DFT results

When a Si dangling bond (backed by three N) near the interface of Si3N4 on the polar faces of GaN (1.0 Å into the amorphous Si3N4 from interface 2, the N face, (000-1), of GaN against Si3N4) is calculated with r2SCAN (remark: one site in one model; one charge is only metastable; the same calculation in HSE06 missed its lab check), the E_t − E_v (+1/0), GaN is 2.37 eV and the E_t − E_v (0/-1), GaN is 2.71 eV.
We ran r2SCAN+rVV10 on a free-standing (101) slab of monoclinic (P21/c) Hf0.5Zr0.5O2 with 5 cation layers (Hf and Zr in alternate planes, bare) (remark: this method missed its lab check) and found that its relative change in interlayer spacing from the bulk value for cation layers 1 and 2 (layer 1 at the face with the higher vacuum level) is -19.2 %, its relative change in interlayer spacing from the bulk value for cation layers 2 and 3 (layer 1 at the face with the higher vacuum level) is 10.6 %, its relative change in interlayer spacing from the bulk value for cation layers 3 and 4 (layer 1 at the face with the higher vacuum level) is 22.7 % and its relative change in interlayer spacing from the bulk value for cation layers 4 and 5 (layer 1 at the face with the higher vacuum level) is -31.7 %.